Simulation summary

compound & space group & method & result \\
\hline
Rb2P3 & Fddd & r²SCAN+rVV10 & electron mass parallel to the a-axis 0.46 m_e; electron effective mass along the b axis 1.9 m_e; electron effective mass along c 3.0 m_e \\
CeCoCr$_{2}$O$_{8}$ & Cm, no. 8 & r²SCAN+U & E(VB) − E(VB−1) in the spin channel of the valence-band maximum 1.76 eV; absolute VBM↑–VBM↓ separation 0.16 eV \\
RuIr$_{5}$ & Cmmm, no. 65 & r²SCAN & ρλ product along the least favorable axis 5.50 ×10⁻¹⁶ Ω m² \\
Ca$_{3}$Tl$_{2}$Pb & Cmmm, no. 65 & r²SCAN & Ca-3d N(E$_{F}$) per eV per Ca atom 0.26; Tl-6s N(E$_{F}$) per eV per Tl atom 0.051; Tl-6p N(E$_{F}$) per eV per Tl atom 0.46; Pb-6s N(E$_{F}$) per eV per Pb atom 0.039; Pb-6p N(E$_{F}$) per eV per Pb atom 0.60 \\